CaV2O6 (calcium metavanadate) (C2/m, No. 12), (20-1) face by r²SCAN -> E_vac − E_VBM 8.55 eV
SrSb4O11 (P6322, No. 182), (10-10) face by r²SCAN -> E_vac − E_VBM 6.89 eV